Relaxed structures from a DFT study of Ni substituting for Si at the (112)[1-10] symmetric tilt grain boundary in C11b WSi2

They can include metastable forms and reference structures, such as a clean host or a free molecule. Learned potentials proposed many of the starting structures, and made any amorphous part.

A periodic cell (NiSi111W56), relaxed in r2SCAN with the first 20 atoms held:
168
Lattice="9.0838 0 0 4.5419 9.0292 0 0 0 28.2656" pbc="T T T"
W 1.135 0.499 0
W 5.677 0.499 0
W 5.677 5.014 0
W 10.219 5.014 0
Si 3.406 3.992 1.119
Si 7.948 3.992 1.119
Si 7.948 8.506 1.119
Si 12.49 8.506 1.119
Si 5.677 2.716 1.341
Si 10.219 2.716 1.341
Si 5.677 7.231 1.341
Si 10.219 7.231 1.341
Si 5.677 2.716 26.925
Si 10.219 2.716 26.925
Si 5.677 7.231 26.925
Si 10.219 7.231 26.925
Si 3.406 3.992 27.147
Si 7.948 3.992 27.147
Si 7.948 8.506 27.147
Si 12.49 8.506 27.147
W 3.406 1.678 2.214
W 7.948 1.678 2.215
W 3.406 6.192 2.214
W 7.948 6.192 2.215
Si 1.135 0.541 2.772
Si 5.677 0.54 2.769
Si 5.677 5.056 2.771
Si 10.219 5.055 2.769
Si 3.406 3.942 3.561
Si 7.948 3.942 3.561
Si 7.947 8.457 3.563
Si 12.49 8.457 3.563
W 5.677 2.807 4.102
W 10.219 2.806 4.105
W 5.677 7.322 4.105
W 10.219 7.321 4.103
Si 3.406 1.684 4.766
Si 7.948 1.685 4.768
Si 3.407 6.2 4.767
Si 7.948 6.2 4.767
Si 1.135 0.546 5.445
Si 5.677 0.545 5.432
Si 5.677 5.062 5.435
Si 10.219 5.06 5.431
W 3.406 3.944 6.11
W 7.949 3.944 6.11
W 7.946 8.46 6.112
W 12.491 8.462 6.114
Si 5.678 2.824 6.728
Si 10.218 2.821 6.732
Si 5.677 7.34 6.737
Si 10.218 7.339 6.729
Si 3.404 1.681 7.419
Si 7.949 1.684 7.431
Si 3.407 6.204 7.427
Si 7.948 6.202 7.427
W 5.675 0.563 8.032
W 5.676 5.078 8.034
W 10.221 5.078 8.026
W 1.136 0.562 8.061
Si 3.408 3.964 8.723
Si 7.947 3.964 8.726
Si 7.94 8.479 8.74
Si 12.495 8.479 8.741
Si 5.679 2.825 9.383
Si 10.218 2.809 9.374
Si 10.218 7.331 9.379
Si 5.677 7.353 9.402
W 3.406 1.698 10.04
W 7.948 1.695 10.039
W 3.406 6.215 10.034
W 7.948 6.216 10.03
Si 5.691 0.548 10.582
Si 5.682 5.1 10.605
Si 10.219 5.066 10.582
Si 1.127 0.572 10.741
Si 3.412 3.971 11.382
Si 7.956 3.954 11.382
Si 7.921 8.477 11.415
Si 12.511 8.484 11.424
W 5.687 2.818 11.908
W 10.215 2.878 11.911
W 10.216 7.327 11.922
W 5.676 7.308 11.954
Si 3.457 1.736 12.663
Si 8.058 1.719 12.823
Si 3.392 6.26 12.789
Si 7.963 6.275 12.794
Si 5.673 0.514 13.003
Si 5.692 5.004 13.017
Si 10.218 5.039 13.013
Ni 1.822 1.786 14.133
W 3.41 4.017 14.133
W 7.978 3.967 14.133
W 12.3 8.421 14.133
W 8.054 8.457 14.133
Si 5.594 8.802 14.133
Si 5.692 5.004 15.25
Si 5.673 0.514 15.263
Si 10.218 5.039 15.253
Si 8.058 1.718 15.443
Si 3.392 6.26 15.477
Si 7.963 6.275 15.472
Si 3.457 1.736 15.603
W 5.676 7.308 16.312
W 10.216 7.327 16.344
W 5.687 2.818 16.358
W 10.215 2.878 16.355
Si 12.511 8.484 16.842
Si 3.412 3.971 16.884
Si 7.955 3.954 16.884
Si 7.921 8.477 16.851
Si 1.127 0.572 17.525
Si 5.691 0.548 17.684
Si 5.681 5.1 17.661
Si 10.218 5.066 17.684
W 3.407 1.698 18.227
W 7.947 1.695 18.227
W 3.406 6.215 18.232
W 7.948 6.216 18.236
Si 5.679 2.825 18.883
Si 10.218 2.809 18.892
Si 10.218 7.33 18.887
Si 5.677 7.353 18.864
Si 3.408 3.964 19.543
Si 7.947 3.963 19.54
Si 7.94 8.479 19.526
Si 12.495 8.479 19.525
W 1.136 0.562 20.205
W 5.674 0.563 20.234
W 5.676 5.078 20.232
W 10.221 5.078 20.24
Si 3.404 1.681 20.847
Si 7.949 1.684 20.835
Si 3.407 6.204 20.839
Si 7.948 6.203 20.839
Si 5.678 2.824 21.537
Si 10.218 2.821 21.534
Si 5.677 7.34 21.529
Si 10.218 7.338 21.536
W 3.406 3.944 22.156
W 7.949 3.944 22.155
W 7.946 8.46 22.154
W 12.491 8.462 22.152
Si 1.135 0.546 22.821
Si 5.677 0.545 22.834
Si 5.677 5.062 22.831
Si 10.219 5.06 22.835
Si 3.405 1.685 23.499
Si 7.948 1.685 23.498
Si 3.406 6.2 23.499
Si 7.948 6.2 23.499
W 5.677 2.807 24.164
W 10.219 2.806 24.161
W 5.677 7.322 24.161
W 10.219 7.321 24.163
Si 3.406 3.943 24.705
Si 7.948 3.942 24.705
Si 7.947 8.457 24.703
Si 12.49 8.458 24.703
Si 1.135 0.541 25.493
Si 5.677 0.541 25.496
Si 5.677 5.056 25.495
Si 10.219 5.055 25.496
W 3.406 1.678 26.051
W 7.949 1.678 26.051
W 3.406 6.192 26.051
W 7.948 6.193 26.051

A periodic cell (NiSi111W56), relaxed in r2SCAN with the first 20 atoms held:
168
Lattice="9.0838 0 0 4.5419 9.0292 0 0 0 28.2656" pbc="T T T"
W 1.135 0.499 0
W 5.677 0.499 0
W 5.677 5.014 0
W 10.219 5.014 0
Si 3.406 3.992 1.119
Si 7.948 3.992 1.119
Si 7.948 8.506 1.119
Si 12.49 8.506 1.119
Si 5.677 2.716 1.341
Si 10.219 2.716 1.341
Si 5.677 7.231 1.341
Si 10.219 7.231 1.341
Si 5.677 2.716 26.925
Si 10.219 2.716 26.925
Si 5.677 7.231 26.925
Si 10.219 7.231 26.925
Si 3.406 3.992 27.147
Si 7.948 3.992 27.147
Si 7.948 8.506 27.147
Si 12.49 8.506 27.147
W 3.407 1.679 2.21
W 7.947 1.679 2.209
W 3.406 6.194 2.211
W 7.948 6.194 2.211
Si 1.135 0.541 2.769
Si 5.677 0.542 2.771
Si 5.677 5.056 2.77
Si 10.219 5.057 2.77
Si 3.405 3.945 3.559
Si 7.948 3.945 3.559
Si 7.947 8.46 3.561
Si 12.49 8.46 3.561
W 5.677 2.809 4.098
W 10.219 2.81 4.095
W 5.677 7.322 4.097
W 10.219 7.323 4.099
Si 3.406 1.688 4.765
Si 7.948 1.688 4.765
Si 3.407 6.202 4.767
Si 7.947 6.202 4.767
Si 1.135 0.548 5.421
Si 5.676 0.549 5.433
Si 5.677 5.066 5.431
Si 10.219 5.062 5.431
W 3.404 3.95 6.105
W 7.949 3.95 6.105
W 7.95 8.463 6.105
W 12.486 8.463 6.105
Si 5.676 2.831 6.73
Si 10.218 2.821 6.742
Si 5.677 7.341 6.744
Si 10.219 7.334 6.732
Si 3.403 1.691 7.423
Si 7.949 1.691 7.423
Si 3.409 6.208 7.428
Si 7.945 6.208 7.428
W 1.135 0.557 7.989
W 5.676 0.568 8.025
W 5.676 5.081 8.027
W 10.218 5.074 8.027
Si 3.391 3.958 8.723
Si 7.962 3.958 8.723
Si 7.918 8.492 8.743
Si 12.518 8.492 8.743
Si 5.676 2.834 9.364
Si 10.218 7.338 9.383
Si 10.218 2.717 9.451
Si 5.676 7.423 9.463
W 3.449 1.717 10.031
W 7.903 1.717 10.031
W 3.394 6.21 10.029
W 7.959 6.21 10.029
Ni 1.134 0.513 10.61
Si 5.676 0.552 10.582
Si 5.676 5.092 10.576
Si 10.218 5.055 10.579
Si 3.404 3.966 11.37
Si 7.947 3.966 11.37
Si 7.842 8.513 11.357
Si 12.593 8.513 11.357
W 5.676 2.811 11.915
W 10.218 7.338 11.927
W 10.218 2.872 11.961
W 5.676 7.247 11.97
Si 3.39 1.782 12.772
Si 7.961 1.782 12.772
Si 3.395 6.304 12.791
Si 7.956 6.304 12.791
Si 1.133 0.506 12.859
Si 5.675 0.505 13.002
Si 5.675 4.993 13.012
Si 10.217 5.051 13.017
W 3.397 3.993 14.144
W 7.953 3.993 14.144
W 7.957 8.51 14.155
W 12.476 8.51 14.156
Si 1.133 0.486 15.159
Si 5.675 0.493 15.244
Si 5.675 5.016 15.248
Si 10.217 5.017 15.251
Si 3.4 1.772 15.453
Si 7.951 1.772 15.453
Si 3.402 6.291 15.462
Si 7.949 6.291 15.462
W 5.676 2.815 16.345
W 10.217 2.81 16.332
W 5.676 7.333 16.339
W 10.217 7.327 16.352
Si 3.405 3.954 16.884
Si 7.945 3.954 16.884
Si 7.945 8.472 16.881
Si 12.489 8.472 16.881
Si 1.134 0.556 17.647
Si 5.676 0.554 17.679
Si 5.676 5.071 17.68
Si 10.218 5.066 17.68
W 3.404 1.691 18.232
W 7.948 1.691 18.232
W 3.405 6.204 18.236
W 7.947 6.204 18.236
Si 5.676 2.813 18.885
Si 10.218 2.809 18.879
Si 5.676 7.332 18.881
Si 10.218 7.328 18.89
Si 3.405 3.953 19.546
Si 7.947 3.953 19.547
Si 7.946 8.469 19.544
Si 12.49 8.469 19.544
W 1.134 0.555 20.23
W 5.676 0.556 20.236
W 5.676 5.07 20.236
W 10.218 5.069 20.236
Si 3.404 1.678 20.843
Si 7.948 1.678 20.843
Si 3.406 6.193 20.845
Si 7.947 6.193 20.845
Si 5.676 2.816 21.541
Si 10.218 2.815 21.539
Si 5.676 7.332 21.539
Si 10.218 7.331 21.541
W 3.405 3.939 22.158
W 7.947 3.939 22.158
W 7.947 8.454 22.157
W 12.489 8.454 22.157
Si 1.135 0.54 22.834
Si 5.676 0.54 22.838
Si 5.676 5.055 22.837
Si 10.218 5.054 22.837
Si 3.406 1.68 23.502
Si 7.948 1.68 23.502
Si 3.406 6.195 23.502
Si 7.947 6.195 23.502
W 5.677 2.803 24.165
W 10.219 2.802 24.164
W 5.677 7.317 24.164
W 10.218 7.317 24.165
Si 3.406 3.939 24.707
Si 7.948 3.939 24.707
Si 7.947 8.454 24.707
Si 12.49 8.454 24.707
Si 1.135 0.538 25.498
Si 5.677 0.538 25.499
Si 5.677 5.053 25.499
Si 10.219 5.052 25.499
W 3.406 1.676 26.052
W 7.948 1.676 26.052
W 3.406 6.191 26.052
W 7.948 6.191 26.052

A periodic cell (NiSi111W56), relaxed in r2SCAN with the first 20 atoms held:
168
Lattice="9.0838 0 0 4.5419 9.0292 0 0 0 28.2656" pbc="T T T"
W 1.135 0.499 0
W 5.677 0.499 0
W 5.677 5.014 0
W 10.219 5.014 0
Si 3.406 3.992 1.119
Si 7.948 3.992 1.119
Si 7.948 8.506 1.119
Si 12.49 8.506 1.119
Si 5.677 2.716 1.341
Si 10.219 2.716 1.341
Si 5.677 7.231 1.341
Si 10.219 7.231 1.341
Si 5.677 2.716 26.925
Si 10.219 2.716 26.925
Si 5.677 7.231 26.925
Si 10.219 7.231 26.925
Si 3.406 3.992 27.147
Si 7.948 3.992 27.147
Si 7.948 8.506 27.147
Si 12.49 8.506 27.147
W 3.406 1.68 2.209
W 7.948 1.68 2.21
W 3.406 6.194 2.211
W 7.948 6.194 2.21
Si 1.135 0.542 2.766
Si 5.677 0.542 2.766
Si 5.677 5.058 2.767
Si 10.219 5.058 2.767
Si 3.406 3.948 3.558
Si 7.948 3.947 3.557
Si 7.948 8.461 3.558
Si 12.489 8.461 3.559
W 5.677 2.81 4.096
W 10.218 2.81 4.096
W 5.677 7.326 4.097
W 10.218 7.326 4.097
Si 3.406 1.689 4.76
Si 7.948 1.689 4.761
Si 3.406 6.205 4.763
Si 7.948 6.204 4.761
Si 1.135 0.551 5.426
Si 5.677 0.551 5.426
Si 5.676 5.068 5.427
Si 10.219 5.068 5.427
W 3.405 3.955 6.102
W 7.947 3.953 6.103
W 7.947 8.467 6.103
W 12.489 8.466 6.106
Si 5.676 2.83 6.721
Si 10.218 2.83 6.721
Si 5.677 7.344 6.727
Si 10.218 7.344 6.727
Si 3.405 1.696 7.406
Si 7.947 1.692 7.415
Si 3.406 6.209 7.428
Si 7.947 6.21 7.42
W 1.132 0.57 8.021
W 5.679 0.57 8.021
W 5.675 5.089 8.023
W 10.22 5.089 8.023
Si 3.405 3.972 8.741
Si 7.947 3.978 8.721
Si 7.947 8.486 8.73
Si 12.489 8.477 8.733
Si 5.673 2.834 9.366
Si 10.221 2.834 9.366
Si 5.678 7.346 9.391
Si 10.216 7.346 9.391
W 3.405 1.7 9.978
W 7.947 1.702 10.015
W 3.405 6.217 10.042
W 7.947 6.229 10.025
Si 1.117 0.575 10.584
Si 5.694 0.575 10.584
Si 5.668 5.085 10.589
Si 10.227 5.085 10.589
Si 7.947 3.988 11.365
Si 12.489 8.499 11.439
Si 7.947 8.574 11.448
Si 3.405 3.849 11.492
W 5.741 2.846 11.885
W 10.153 2.846 11.885
W 5.675 7.349 11.93
W 10.219 7.349 11.93
Ni 3.405 1.788 12.813
Si 7.947 1.757 12.787
Si 3.405 6.306 12.81
Si 7.947 6.307 12.791
Si 1.423 0.592 12.955
Si 5.386 0.592 12.955
Si 5.663 5.023 13.007
Si 10.23 5.023 13.007
W 7.946 3.991 14.13
W 3.404 4.054 14.196
W 7.946 8.451 14.231
W 12.488 8.504 14.173
Si 1.091 0.46 15.204
Si 5.718 0.46 15.204
Si 3.405 1.78 15.282
Si 5.669 5.009 15.254
Si 10.224 5.009 15.254
Si 7.947 1.769 15.444
Si 3.405 6.295 15.479
Si 7.947 6.262 15.492
W 5.68 2.801 16.343
W 10.214 2.801 16.343
W 5.675 7.317 16.36
W 10.219 7.317 16.36
Si 3.405 3.925 16.885
Si 7.947 3.938 16.89
Si 7.947 8.477 16.89
Si 12.489 8.464 16.9
Si 1.147 0.554 17.659
Si 5.664 0.554 17.659
Si 5.671 5.056 17.684
Si 10.223 5.056 17.684
W 7.947 1.682 18.247
W 7.947 6.196 18.241
W 3.405 1.686 18.262
W 3.405 6.196 18.257
Si 5.677 2.804 18.886
Si 10.217 2.804 18.886
Si 5.676 7.324 18.893
Si 10.218 7.324 18.893
Si 7.947 8.462 19.55
Si 12.489 8.462 19.549
Si 3.406 3.946 19.55
Si 7.947 3.945 19.55
W 1.133 0.549 20.24
W 5.678 0.549 20.24
W 5.679 5.065 20.244
W 10.216 5.065 20.244
Si 3.405 1.677 20.843
Si 7.947 1.674 20.848
Si 3.406 6.189 20.852
Si 7.947 6.189 20.85
Si 5.676 2.811 21.543
Si 10.219 2.811 21.543
Si 5.677 7.327 21.543
Si 10.218 7.327 21.543
W 3.406 3.936 22.165
W 7.948 3.936 22.165
W 7.947 8.451 22.163
W 12.489 8.451 22.165
Si 1.135 0.538 22.839
Si 5.677 0.538 22.839
Si 5.677 5.052 22.841
Si 10.219 5.052 22.841
Si 3.406 1.677 23.504
Si 7.948 1.678 23.505
Si 3.406 6.192 23.506
Si 7.948 6.192 23.505
W 5.677 2.8 24.169
W 10.219 2.8 24.169
W 5.677 7.316 24.169
W 10.218 7.316 24.169
Si 3.406 3.938 24.709
Si 7.948 3.938 24.709
Si 7.948 8.453 24.709
Si 12.49 8.453 24.709
Si 1.135 0.537 25.5
Si 5.677 0.537 25.5
Si 5.677 5.051 25.5
Si 10.219 5.051 25.5
W 3.406 1.676 26.055
W 7.948 1.676 26.055
W 3.406 6.19 26.055
W 7.948 6.191 26.055

A periodic cell (NiSi111W56), relaxed in r2SCAN with the first 20 atoms held:
168
Lattice="9.0838 0 0 4.5419 9.0292 0 0 0 28.2656" pbc="T T T"
W 1.135 0.499 0
W 5.677 0.499 0
W 5.677 5.014 0
W 10.219 5.014 0
Si 3.406 3.992 1.119
Si 7.948 3.992 1.119
Si 7.948 8.506 1.119
Si 12.49 8.506 1.119
Si 5.677 2.716 1.341
Si 10.219 2.716 1.341
Si 5.677 7.231 1.341
Si 10.219 7.231 1.341
Si 5.677 2.716 26.925
Si 10.219 2.716 26.925
Si 5.677 7.231 26.925
Si 10.219 7.231 26.925
Si 3.406 3.992 27.147
Si 7.948 3.992 27.147
Si 7.948 8.506 27.147
Si 12.49 8.506 27.147
W 3.406 1.68 2.209
W 7.948 1.679 2.208
W 3.406 6.193 2.208
W 7.948 6.194 2.209
Si 1.135 0.542 2.767
Si 5.677 0.542 2.767
Si 5.676 5.056 2.767
Si 10.219 5.056 2.767
Si 3.406 3.947 3.565
Si 7.948 3.946 3.558
Si 7.948 8.461 3.557
Si 12.49 8.46 3.556
W 5.677 2.809 4.095
W 10.218 2.809 4.095
W 5.678 7.324 4.095
W 10.218 7.324 4.095
Si 3.406 1.689 4.764
Si 7.947 1.688 4.76
Si 3.406 6.201 4.761
Si 7.948 6.203 4.763
Si 1.136 0.551 5.426
Si 5.675 0.551 5.426
Si 5.675 5.062 5.425
Si 10.22 5.062 5.425
W 7.948 3.948 6.102
W 3.406 3.952 6.105
W 7.947 8.465 6.104
W 12.489 8.466 6.093
Si 5.669 2.829 6.73
Si 10.226 2.829 6.73
Si 5.676 7.338 6.723
Si 10.219 7.338 6.723
Si 3.405 1.705 7.425
Si 7.947 1.69 7.41
Si 3.406 6.199 7.41
Si 7.947 6.2 7.422
W 1.139 0.568 8.02
W 5.672 0.568 8.02
W 5.681 5.076 8.022
W 10.213 5.076 8.022
Si 7.947 3.965 8.726
Si 7.947 8.472 8.72
Si 12.489 8.483 8.707
Si 3.405 3.99 8.864
Si 5.659 2.819 9.386
Si 10.235 2.819 9.386
Si 5.692 7.332 9.376
Si 10.202 7.332 9.376
W 3.405 1.676 10.014
W 7.947 1.698 10.024
W 7.947 6.209 10.035
W 3.405 6.292 9.979
Si 1.131 0.556 10.575
Si 5.679 0.556 10.576
Si 5.562 5.037 10.581
Si 10.331 5.037 10.582
Si 7.946 3.972 11.377
Si 7.946 8.485 11.386
Si 12.488 8.472 11.369
Ni 3.405 4.108 11.537
W 5.733 2.783 11.927
W 10.16 2.783 11.927
W 5.687 7.331 11.916
W 10.206 7.331 11.916
Si 3.405 1.894 12.693
Si 3.404 6.255 12.73
Si 7.946 1.776 12.8
Si 7.946 6.274 12.777
Si 1.146 0.5 13.001
Si 5.662 0.5 13.001
Si 5.581 4.99 12.969
Si 10.31 4.99 12.969
W 7.946 8.498 14.142
W 12.487 8.492 14.135
W 3.403 3.982 14.236
W 7.946 3.998 14.157
Si 1.137 0.494 15.239
Si 5.671 0.494 15.239
Si 5.691 5.004 15.224
Si 10.2 5.004 15.225
Si 7.946 6.291 15.447
Si 3.405 1.763 15.456
Si 7.946 1.769 15.459
Si 3.404 6.282 15.462
W 5.675 7.326 16.344
W 10.217 7.326 16.344
W 5.676 2.808 16.35
W 10.217 2.808 16.351
Si 3.404 3.951 16.902
Si 7.946 3.952 16.886
Si 7.946 8.463 16.886
Si 12.488 8.461 16.887
Si 1.134 0.55 17.678
Si 5.676 0.55 17.678
Si 5.674 5.066 17.673
Si 10.22 5.066 17.673
W 3.405 1.685 18.237
W 7.947 1.685 18.238
W 3.405 6.203 18.246
W 7.947 6.202 18.238
Si 5.675 2.81 18.889
Si 10.218 2.81 18.889
Si 5.676 7.324 18.887
Si 10.217 7.324 18.887
Si 7.947 3.951 19.549
Si 7.947 8.464 19.549
Si 12.489 8.465 19.549
Si 3.405 3.95 19.552
W 1.135 0.553 20.238
W 5.675 0.553 20.238
W 5.676 5.066 20.238
W 10.218 5.066 20.238
Si 3.405 1.675 20.848
Si 7.947 1.676 20.848
Si 3.405 6.192 20.849
Si 7.947 6.191 20.846
Si 5.676 2.814 21.543
Si 10.218 2.814 21.543
Si 5.676 7.328 21.543
Si 10.218 7.328 21.543
W 3.405 3.937 22.161
W 7.947 3.937 22.16
W 7.947 8.451 22.161
W 12.489 8.452 22.16
Si 1.135 0.538 22.839
Si 5.676 0.538 22.839
Si 5.676 5.053 22.839
Si 10.218 5.053 22.839
Si 3.406 1.679 23.504
Si 7.947 1.679 23.504
Si 3.406 6.193 23.505
Si 7.947 6.193 23.504
W 5.677 2.801 24.167
W 10.218 2.801 24.167
W 5.676 7.316 24.166
W 10.219 7.316 24.166
Si 3.406 3.938 24.708
Si 7.947 3.938 24.708
Si 7.947 8.453 24.708
Si 12.489 8.453 24.708
Si 1.135 0.537 25.5
Si 5.677 0.537 25.501
Si 5.677 5.052 25.5
Si 10.219 5.052 25.501
W 3.406 1.676 26.053
W 7.948 1.676 26.053
W 3.406 6.19 26.054
W 7.948 6.19 26.053

A periodic cell (NiSi111W56), relaxed in r2SCAN with the first 20 atoms held:
168
Lattice="9.0838 0 0 4.5419 9.0292 0 0 0 28.2656" pbc="T T T"
W 1.135 0.499 0
W 5.677 0.499 0
W 5.677 5.014 0
W 10.219 5.014 0
Si 3.406 3.992 1.119
Si 7.948 3.992 1.119
Si 7.948 8.506 1.119
Si 12.49 8.506 1.119
Si 5.677 2.716 1.341
Si 10.219 2.716 1.341
Si 5.677 7.231 1.341
Si 10.219 7.231 1.341
Si 5.677 2.716 26.925
Si 10.219 2.716 26.925
Si 5.677 7.231 26.925
Si 10.219 7.231 26.925
Si 3.406 3.992 27.147
Si 7.948 3.992 27.147
Si 7.948 8.506 27.147
Si 12.49 8.506 27.147
W 3.405 1.679 2.212
W 7.948 1.679 2.212
W 3.405 6.194 2.212
W 7.947 6.194 2.212
Si 1.135 0.543 2.771
Si 5.676 0.543 2.77
Si 5.676 5.058 2.77
Si 10.218 5.058 2.77
Si 3.405 3.947 3.56
Si 7.947 3.947 3.56
Si 7.947 8.462 3.562
Si 12.489 8.462 3.562
W 5.676 2.811 4.099
W 10.218 2.811 4.102
W 5.676 7.326 4.101
W 10.218 7.326 4.101
Si 3.405 1.689 4.766
Si 7.947 1.689 4.766
Si 3.405 6.205 4.766
Si 7.947 6.205 4.766
Si 1.134 0.552 5.436
Si 5.676 0.552 5.432
Si 5.676 5.067 5.43
Si 10.218 5.067 5.43
W 3.404 3.953 6.108
W 7.947 3.953 6.108
W 7.944 8.468 6.109
W 12.49 8.468 6.109
Si 5.675 2.828 6.729
Si 10.217 2.828 6.73
Si 5.675 7.345 6.733
Si 10.217 7.345 6.732
Si 3.405 1.692 7.425
Si 7.945 1.692 7.425
Si 3.405 6.211 7.424
Si 7.946 6.211 7.424
W 1.133 0.571 8.046
W 5.675 0.569 8.026
W 5.675 5.084 8.026
W 10.217 5.089 8.023
Si 3.404 3.973 8.73
Si 7.946 3.973 8.73
Si 7.945 8.485 8.744
Si 12.489 8.485 8.744
Si 5.675 2.829 9.381
Si 10.217 2.835 9.379
Si 5.675 7.346 9.39
Si 10.217 7.348 9.393
W 3.413 1.708 10.028
W 7.937 1.708 10.028
W 3.404 6.224 10.029
W 7.946 6.224 10.029
Si 1.133 0.594 10.637
Si 5.676 0.567 10.597
Si 5.675 5.084 10.59
Si 10.217 5.088 10.586
Si 3.414 3.959 11.393
Si 7.936 3.959 11.393
Si 7.9 8.514 11.468
Si 12.532 8.514 11.468
W 5.675 2.819 11.915
W 10.217 2.904 11.893
W 5.675 7.268 11.908
W 10.217 7.347 11.934
Si 3.256 1.733 12.827
Si 8.093 1.732 12.828
Si 3.41 6.301 12.797
Si 7.939 6.301 12.797
Ni 1.131 0.514 12.917
Si 5.673 0.529 13.009
Si 5.674 5.004 13.007
Si 10.216 5.056 13.01
W 7.943 3.987 14.15
W 3.405 3.987 14.15
W 8.02 8.493 14.179
W 12.411 8.493 14.179
Si 1.132 0.478 15.043
Si 5.675 5.006 15.246
Si 10.217 5.001 15.246
Si 5.675 0.479 15.251
Si 3.392 1.757 15.456
Si 7.958 1.757 15.456
Si 3.4 6.286 15.467
Si 7.951 6.286 15.467
W 10.217 2.804 16.331
W 5.675 7.326 16.34
W 5.676 2.812 16.352
W 10.217 7.31 16.359
Si 3.407 3.945 16.884
Si 7.944 3.945 16.884
Si 7.942 8.471 16.871
Si 12.492 8.471 16.872
Si 1.134 0.553 17.606
Si 5.676 0.547 17.677
Si 5.676 5.074 17.673
Si 10.218 5.059 17.676
W 3.405 1.685 18.238
W 7.947 1.685 18.238
W 3.403 6.199 18.241
W 7.949 6.199 18.241
Si 5.676 2.812 18.884
Si 10.217 2.801 18.875
Si 5.676 7.332 18.875
Si 10.217 7.323 18.891
Si 3.404 3.949 19.543
Si 7.948 3.949 19.543
Si 7.944 8.466 19.539
Si 12.492 8.466 19.539
W 1.134 0.552 20.225
W 5.676 0.553 20.239
W 5.676 5.069 20.237
W 10.218 5.067 20.237
Si 3.405 1.676 20.842
Si 7.948 1.676 20.842
Si 3.405 6.192 20.845
Si 7.947 6.192 20.845
Si 5.676 2.814 21.539
Si 10.218 2.812 21.536
Si 5.676 7.33 21.535
Si 10.218 7.329 21.539
W 3.405 3.937 22.158
W 7.947 3.937 22.158
W 7.947 8.453 22.158
W 12.489 8.453 22.158
Si 1.135 0.539 22.83
Si 5.676 0.539 22.837
Si 5.676 5.055 22.835
Si 10.218 5.053 22.836
Si 3.405 1.679 23.501
Si 7.948 1.679 23.501
Si 3.406 6.194 23.501
Si 7.947 6.194 23.501
W 5.677 2.802 24.166
W 10.219 2.802 24.163
W 5.677 7.317 24.165
W 10.219 7.317 24.166
Si 3.406 3.939 24.706
Si 7.947 3.939 24.706
Si 7.947 8.454 24.706
Si 12.49 8.454 24.706
Si 1.135 0.537 25.496
Si 5.677 0.537 25.498
Si 5.677 5.052 25.497
Si 10.219 5.052 25.498
W 3.406 1.676 26.053
W 7.948 1.676 26.053
W 3.406 6.191 26.053
W 7.948 6.191 26.053
